Computed values

According to DFT-r2SCAN, a dilute Mn solute in CaAuIn2 (Cmcm) (remark: it replaces In; with a chemical potential of -0.26 eV for the replaced atom) has a solution energy E_sol (elemental solute reference) of 0.36 eV. At the DFT-r2SCAN level, a dilute Nb solute in NiBi (Cmcm) (remark: it replaces Bi; with a chemical potential of 0.0 eV for the replaced atom) shows a solution energy E_sol (elemental solute reference) of 0.32 eV. According to DFT-r2SCAN, Al as a dilute alloying solute in Sc5S6 (C2/m, No. 12) (remark: it replaces Sc; with a chemical potential of -2.12 eV for the replaced atom) has a solution energy E_sol (elemental solute reference) of 1.02 eV. According to DFT-r2SCAN, W as a dilute alloying solute in Y3Rh2Si3 (Cmcm, No. 63) (remark: it replaces Rh; with a chemical potential of -1.49 eV for the replaced atom) has a solution energy E_sol (elemental solute reference) of 0.79 eV. At the DFT-r2SCAN level, Mo as a dilute alloying solute in tungsten (Pm-3n, No. 223) (remark: it replaces W) shows a solution energy E_sol (elemental solute reference) of 0.08 eV and a volume difference relative to the pure host of -0.2 Å³ per solute atom. According to DFT-r2SCAN, dilute carbon at the boron position (C_B) in nickel monoboride (Cmcm, No. 63) (remark: with a chemical potential of 0.0 eV for the replaced atom) has a solution energy E_sol (elemental solute reference) of 2.08 eV. According to DFT-r2SCAN, a dilute Cr solute in W2C (P-31m) (remark: it replaces W; with a chemical potential of 0.0 eV for the replaced atom) has a solution energy E_sol (elemental solute reference) of -0.05 eV. At the DFT-r2SCAN level, a dilute W solute in TaN (P-62m) (remark: it replaces Ta; with a chemical potential of -1.69 eV for the replaced atom) shows a solution energy E_sol (elemental solute reference) of 0.31 eV.